At the r²SCAN level, κ-AlCo$_3$C (1 1 0) (terminated by half a plane of Co over CoAlC) shows a tensile surface stress averaged over directions of 3.2 N/m.

According to HSE06, Si substituting for In paired with Se substituting for P in zincblende indium(III) phosphide has a binding energy (positive if they attract) (Fermi level at the valence band's top) of -0.58 eV, a binding energy (positive if they attract) (Fermi level at mid-gap) of -0.58 eV, a binding energy (positive if they attract) (Fermi level at the conduction band's bottom) of -0.58 eV and a binding energy (positive if they attract) (between neutral defects) of -0.58 eV.